According to r2SCAN+rVV10, an adsorbed Cu3 cluster on the basal plane of monolayer 1T-PtSe$_{2}$ (lowest-energy geometry found, no chemical reaction with the support) (remark: this method missed its lab check; rests on an intact structure that is metastable against reacting with the surface) has an energy gain per atom on clustering of isolated adatoms (positive if clustering is favorable) of 0.28 eV, an energy required to detach a single atom from the cluster onto the bare surface as an isolated adatom of 0.62 eV, an energy per atom relative to the bulk metal of 1.73 eV and an average energy per atom needed to remove all atoms of the cluster from the surface to vacuum as free atoms of 2.41 eV.
At the PBE0-D3(BJ)/SMD//B3LYP-D4 with no outer waters and a literature proton hydration energy level, the aqueous half-reaction [Cu(C3H6NO3)(H2O)4]⁺ + e⁻ ⇌ [Cu(C3H6NO3)(H2O)2] + 2 H2O (ligand, in any protonation state: L-serinate) (remark: the same calculation in ωB97M-V/SMD missed its lab check; the method's mean absolute error on like measurements is 0.38 V; a structure keeps a stray imaginary mode) shows a standard-state reduction potential referenced to SHE of 0.02 V.
According to LAK, LuNiAl4 in Cmcm (r2SCAN structure, axes a < c < b) has a ⟨v$_{F}$⟩ of 6.93 ×10⁵ m/s.
At the r2SCAN+rVV10 level, the band of the antisymmetric deformation of CH3 bonded to C (2 modes per cell) at the reacting site after the step EtSH → SEt* + H* (EtSH dissociates at a bond to H) on bare Cu(111) surface (simulation cell of 0.9 nm²) (remark: such values missed their lab check in r2SCAN+rVV10; the product may have lower forms) shows a harmonic freq. (intensity-weighted avg.) of 1463 1/cm and an ω$_{harm}$ (D in place of H) of 1055 1/cm.
According to RPBE//rev-vdW-DF2, NH on Si-terminated tetragonal MoSi$_{2}$(112) with 16.9 preadsorbed Si atoms/nm² (A = 1.24 nm²) (remark: the same calculation in rev-vdW-DF2 missed its lab check on clean surfaces; the surface itself rearranges; the layer rearranges into a lower form than its reference) has an E$_{f}$ (vs. NH$_{3}$(g), H$_{2}$(g)) of -0.70 eV and a coverage-induced change in adsorption energy from the clean surface (positive if weaker) of -0.58 eV.
According to LAK on r2SCAN geometries, a Ga atom (bonded to 4 O; 3.20 Å from the defect) at interstitial H (charge -1; as H on metal; nearest metals Zn at 1.7 Å, Zn at 1.7 Å, Ga at 2.5 Å, Zn at 3.0 Å and Ga at 3.2 Å) in amorphous In-Ga-Zn-O (In:Ga:Zn = 1:1:2) (remark: such values missed their lab check; a learned potential made the glass; usually not the lowest form at this charge) has a quadrupole interaction constant C_Q of the ⁷¹Ga nucleus of -11.8 MHz.
According to PBE0-D3(BJ) on r2SCAN+rVV10 geometries, one He atom in amorphous SiBCN with 8% H (modelled as Si28B24N54C8H10) (at one cell's lowest site, centred 3.08 Å from the nearest atom of the undisturbed glass, closest contact He to H 3.08 Å) (remark: not checked against measurements; the glass is a bond-switching model) has a solution energy E$_{sol}$ (gas-phase reference, negative = bound) of -0.05 eV.
At the r2SCAN+rVV10 level, wurtzite-structure AlN with 6.25% anion-site occupancy by oxygen and 2.08% charge-compensating metal-site vacancies ((0001) film at +3% biaxial strain, Al47N45O3 cell, single domain) shows a clamped-ion term e33^(0) of -0.26 C/m², a relaxed-ion minus clamped-ion piezoelectric constant e33 of 2.40 C/m² and a frozen-ion elastic constant C33 of 402 GPa.
According to DFT-PBEsol, the band of the Si-H stretch of SiH bonded to three Si (one mode per cell) at the reacting site after the step SiHCl3(g) → SiCl3* + H* (at the two atoms of one dimer (bare Si and bare Si)) on bare silicon (001) surface with a 2×1 reconstruction (simulation cell of 2.4 nm²) (remark: the product may have lower forms) has an average interatomic distance in the bonds that stretch of 1.507 Å.
At the LAK on r2SCAN geometries level, antimony-doped germanium (Fd-3m) with a substitutional dopant concentration of 2.0×10²⁰ cm⁻³ (0.463 at.%) (periodic dopants in charge state q = 0, undoped lattice parameters from r2SCAN, w/o SOC, CB edge taken as E$_{c}$(L)) (remark: the same calculation in HSE06 missed its lab check) shows an optical band gap widening of the undoped host with the same number of electrons in the rigid-band model of 0.170 eV, an optical effective mass of the undoped host in the rigid-band approximation at the same electron concentration of 0.152 mₑ and an unscreened plasma energy E$_{p}$ for an equal density of conduction electrons in the frozen band structure of the undoped crystal of 1.36 eV.
At the DFT-r2SCAN level, an O atom (bonded to 3 Ga and 1 Zn; to 2 Ga without the defect; 3.39 Å from the defect) at an O vacancy holding one H (charge -1; as H on metal; the missing O was bonded to 1 In and 2 Ga; nearest metals Ga at 1.7 Å, Ga at 1.8 Å, In at 2.5 Å, Ga at 3.4 Å and Zn at 3.4 Å) in amorphous InGaZnO4 (cooled at 270 K/ps) (remark: such values missed their lab check; a learned potential made the glass; metals trap two of the electrons, and in HSE06 such forms are almost never as stable as charge +1; includes a lasting rearrangement of the glass; the sign means little, as η is near 1) shows a ¹⁷O QCC (C_Q) of -4.35 MHz and an EFG asymmetry parameter η of 0.95.
At the ωB97M-V/SMD//B3LYP-D4 level, H$_{3}$PO$_{4}$-mediated Si–N bond cleavage in the Si(NH$_{2}$)F$_{2}$-N(SiH$_{3}$)$_{2}$ cluster model of SiN_x in water (explicit solvation by 3 further H2O, 1 mol dm⁻³ etchant, by an associative mechanism) (remark: this method missed its lab check; the change with temperature is unreliable; ωB97M-V's Si-N barriers are far below those from measured etch rates) shows an overall free-energy barrier ΔG‡ (80 °C, largest climb from the reactants or any earlier minimum) of 50.1 kJ mol⁻¹, a lg(k/s⁻¹) per bond from Eyring theory at 80 °C and c(etchant) = 1 mol/L of 5.4, an overall free-energy barrier ΔG‡ (160 °C, largest climb from the reactants or any earlier minimum) of 68.1 kJ mol⁻¹ and a lg(k/s⁻¹) per bond from Eyring theory at 160 °C and c(etchant) = 1 mol/L of 4.7.
At the transition-state theory on rev-vdW-DF2//r2SCAN+rVV10 (no better than guessing on published processes) level, the initial uptake of isopropoxodimethylaluminium with no inhibitor on bare Ru(0001) versus amorphous Al2O3 with 7.2 OH per nm² (precursor at 10 Pa) (remark: this method missed its lab check on sticking probabilities; first steps on ideal surfaces, not a film's selectivity; one patch of a glass that a learned potential made; the slab has a lower form; this approach missed its lab check on selectivity; uptake on Al2O3 may be too high; uptake on Ru(0001) may be too high) shows a log10 of the Ru(0001)/Al$_{2}$O$_{3}$ uptake rate ratio at 150 °C of 0.0, a log10 of the Ru(0001)/Al$_{2}$O$_{3}$ uptake rate ratio at 250 °C of 0.0 and a log10 of the Ru(0001)/Al$_{2}$O$_{3}$ uptake rate ratio at 350 °C of 0.0.
At the transition-state theory with Eckart tunneling on PBE0-D3(BJ)//ωB97X-D3(BJ) level, the homogeneous gas reaction Zn(C$_{2}$H$_{5}$)$_{2}$ + H → Zn(CH$_{3}$CH)(C$_{2}$H$_{5}$) + H$_{2}$ (abstraction by H) shows a log10 rate constant (cm3 molecule-1 s-1, 100 °C, high-P limit) of -11.7, a log10 rate constant (cm3 molecule-1 s-1, 200 °C, high-P limit) of -11.5, a log10 rate constant (cm3 molecule-1 s-1, 300 °C, high-P limit) of -11.3 and a log10 rate constant (cm3 molecule-1 s-1, 400 °C, high-P limit) of -11.1.
According to ωB97M-V//ωB97X-D3(BJ), gaseous Fe(C2H4)(CO)3 (name: tricarbonyl(ethylene)iron) (remark: not checked against measurements; a ground state's spin is unsure) has a first vertical ionization energy of 7.29 eV and an adiabatic electron affinity (EA_a) of 1.77 eV.
According to DFT-r2SCAN, am-Ti$_{47}$N$_{33}$O$_{20}$ (nonmagnetic calculation) (remark: not checked against measurements; a learned potential made the glass; rough, from one cell) has a bulk modulus of 180 GPa.